Calculations on an N dangling bond (backed by three Ga) near the interface of Al2SiO5 on GaN(0001) (1.0 Å into the GaN from interface 2, the N face, (000-1), of GaN against Al2SiO5, total charge 0, reaction: N• + H2 → N-H + H) with HISS + transition-state theory with a kT/h prefactor (remark: one path at one site in one model; not checked against measurements) yield a log10(k_forward [s⁻¹]), ZPE included, at 125 °C of 9.3, a log10(k_forward [s⁻¹]), ZPE included, at 400 °C of 11.0, a zero-point-corrected log10 of the reverse reaction rate in s⁻¹ at 125 °C of 4.0 and a zero-point-corrected log10 of the reverse reaction rate in s⁻¹ at 400 °C of 7.9.
Calculations on the etch step (*Si)SiCl3 + Cl(g) → *Si• + SiCl4(g) (Cl• breaking the last Si-Si back bond; once the site has reacted with 2 Cl2; Ge in place of one of the site's Si neighbours) on Si(100)(2×1)-Cl, one Cl atop each dimer atom (1.18 nm² cell) with RPBE//r2SCAN+rVV10 (remark: r2SCAN+rVV10 missed its lab check on barriers; a lower path may exist; includes the strain of a crowded layer; semilocal DFT tends to lower or remove radicals' barriers) yield an E_a from the adsorbed state of 0.48 eV and an E_a,rev (from the adsorbed products) of 6.08 eV.
Calculations on an isolated pair of neutral Sc and Sr atoms (lowest electronic state found, spin-unrestricted) with scalar-relativistic r2SCAN (remark: spin-contaminated, so the true ground state's may differ) yield a N_α − N_β at R = 0.35 Å of 1, a N_α − N_β at R = 2.6 Å of 1, a N_α − N_β at R = 2.8 Å of 1 and a N_α − N_β at R = 3 Å of 1.
Calculations on the aqueous cleavage of the Si-C bond of Si(OH)3-CH2SiH3 (a cluster model of SiC or SiCO) by OH⁻ (3 further explicit waters, etchant at 1 mol/L, associative path) with DLPNO-CCSD(T)/CBS//B3LYP-D4 plus ωB97M-V/SMD solvation (remark: this method missed its lab check) yield a Δ‡G at 25 °C (greatest increase from the reactants or any preceding local minimum) of 97.1 kJ/mol and a log10 k (Eyring, per bond, k in s⁻¹, 25 °C, 1 M etchant) of -4.2.
With PW6B95-D3(BJ)//ωB97X-D3(BJ), we obtain for the reactant complex of the gas-phase reaction Zr(N(CH3)2)4 + SiH(NH2)3 → ZrH(N(CH3)2)3 + Si(NH2)3(N(CH3)2) (singlet; second reactant: a molecular model of a hydride on nitride; surface modeled: silicon nitride) (remark: not checked against measurements) an enthalpy relative to the separated reactants at 298 K of -53.4 kJ/mol.
Calculations on CH3NC(CH3)NCH2(ads) → CH3CNCH3(ads) + CH2N(ads) on mixed-terminated (Al/Sc) Al3Sc(111) with rev-vdW-DF2 yield a transition-state N–C bond length for the bond being broken of 1.89 angstrom, a transition-state imaginary-mode wavenumber with immobile slab atoms, sign dropped of 347 cm^-1, a transition-state net Bader charge of the adsorbate of -2.82 e and a change in forward activation energy on including zero-point energy of -0.08 eV.
With rev-vdW-DF2, we obtain for pseudomorphic palladium on iridium (100) (remark: the same calculation in r2SCAN+rVV10 missed its lab check on wetting) a ΔE per atom for adding monolayer 1 from unstrained bulk metal (< 0 for wetting) of -0.54 eV, a differential formation energy per atom of monolayer 2 (reference: unstrained bulk metal) of -0.03 eV, a differential formation energy per atom of monolayer 3 (reference: unstrained bulk metal) of 0.05 eV, a formation energy of the first monolayer per unit area, from the bulk metal and the bare substrate of -1.16 J m⁻², a −E_ads per atom for the first monolayer, relative to free atoms (positive = bound) of 4.56 eV and an E_buried − E_overlayer per film atom, for the first monolayer under the top substrate layer of 0.95 eV.
With HSE06 on r2SCAN geometries, we obtain for an In atom (bonded to 5 O; 3.41 Å from the defect) at interstitial H (charge -1; as H on metal; nearest metals In at 1.8 Å, Ga at 1.9 Å, Zn at 3.3 Å, In at 3.4 Å and In at 3.4 Å) in amorphous mixed oxide of indium, gallium and zinc in the atomic proportions 2:2:1 (remark: such values missed their lab check, which had only other elements; a learned potential made the glass; usually not the lowest form at this charge; includes a lasting rearrangement of the glass) a ¹¹⁵In quadrupole coupling C_Q (eQV_zz/h) of -243 MHz.
With HSE06, we obtain for wurtzite Al0.67Sc0.33N with Hf on 2.08% of the cation sites and C on 2.08% of the anion sites (stress-free, one quasi-random Al31Sc16HfCN47 cell, single domain) (remark: not checked against measurements) a 33 component of the piezoelectric stress tensor e of 2.77 C m⁻², a 31 component of the piezoelectric stress tensor e of -0.74 C m⁻², a 15 component of the piezoelectric stress tensor e of -0.20 C m⁻² and an effective piezoelectric stress coefficient e31,f of a clamped film of -2.65 C m⁻².
Calculations on the third intermediate in the aqueous cleavage of the Si-N bond of Si(NHSiH3)2F-NHSiH3 (a cluster model of silicon nitride) by H3PO4 (3 further explicit waters, etchant at 1 mol/L, associative path; at this point: adduct) with ωB97M-V/SMD//B3LYP-D4 yield a Si(central)–N(leaving) Wiberg index of 0.50, a charge of the central Si in Knizia's intrinsic atomic orbital scheme of 1.79 e, a partial charge on the leaving nitrogen from intrinsic atomic orbital analysis of -0.94 e and a Si-O Wiberg bond order (new bond) of 0.47.
With LDA, we obtain for calcium-doped ZrO2, monoclinic P21/c polymorph, 3.12% cation-site substitution, 1.56% of O sites vacant as compensation (clamped to the polar phase's (111) plane at +3% biaxial strain, in its own lowest orientation, one quasi-random Zr31CaO63 cell) (remark: not checked against measurements) a total energy relative to the ferroelectric orthorhombic (Pca2_1) film of -41.2 meV per formula unit.
With r2SCAN+rVV10, we obtain for AlMe3/Ge(100)-(2×1):Cl with one Cl on each dimer atom (coverage 0.78 per nm², intact) (remark: not checked against measurements; at best metastable, as a reacted form is lower in r2SCAN+rVV10) an adsorption energy relative to ½ Al2Me6 of 0.16 eV.
Calculations on the reaction Ru(tmm)(CO)3 → Ru(tmm)(CO)2* + CO (Ru(tmm)(CO)3 = tricarbonyl(trimethylenemethane)ruthenium) at a full inhibitor layer of bis(dimethylamino)dimethylsilane (bound by SiMe2(NMe2)2 + H* → SiC4H12N* + C2H7N; 2.0 per nm²), less one molecule per cell, on β-Si3N4(0001) surface terminated with 6.0 OH nm⁻² and 6.0 NH nm⁻² (1.50 nm² cell, gas at 10 Pa) with transition-state theory on HSE06-D3(BJ)//r2SCAN+rVV10 (remark: not checked against measurements; the reference layer relaxed to a lower form; the slab has a lower form; with estimated vibrations) yield a base-10 logarithm of the per-site net rate in s⁻¹ at 150 °C, assuming no competing reactions of -12.2, a base-10 logarithm of the per-site net rate in s⁻¹ at 250 °C, assuming no competing reactions of -9.9 and a base-10 logarithm of the per-site net rate in s⁻¹ at 350 °C, assuming no competing reactions of -8.3.
With r2SCAN, we obtain for the 9 O atoms (those within 4 Å of the defect) at an O vacancy (charge 0; the missing O was bonded to 3 Ga; nearest metals Ga at 1.4 Å, Ga at 1.7 Å, Ga at 1.9 Å, Zn at 3.5 Å and Zn at 3.5 Å) in amorphous mixed oxide of indium, gallium and zinc in the atomic proportions 1:3:2 (remark: not checked against measurements; a learned potential made the glass) a mean O 1s ΔBE (initial state, same atoms, defective minus defect-free) of -0.12 eV.
With r2SCAN+rVV10, we obtain for Gd-substituted wurtzite Al0.67Sc0.33N (8.33% cation-site substitution) (stress-free, one quasi-random Al28Sc16Gd4N48 cell, single domain) a clamped-ion piezoelectric stress constant e33 of -0.52 C m⁻², an e33 (internal-strain contribution) of 3.01 C m⁻² and a clamped-ion component C33 of the elastic tensor of 348 GPa.
Calculations on the reactant complex of the gas-phase protolysis Ni(acac)2 + N2H4 → Ni(NH2NH)(acac) + Hacac (triplet; Hacac: acetylacetone (enol), acac: acetylacetonate) with ωB97X-D3(BJ) yield a scissile Ni–O bond distance of 1.99 angstrom, a bond order (Mayer) of the Ni–O bond broken on going from reactants to products of 0.87, a scissile H–N bond distance of 1.02 angstrom, a bond order (Mayer) of the H–N bond broken on going from reactants to products of 0.99, a distance between the Ni and N atoms that become bonded in the reaction of 2.11 angstrom and a Mayer bond order (MBO) of the Ni–N bond created during the reaction of 0.43.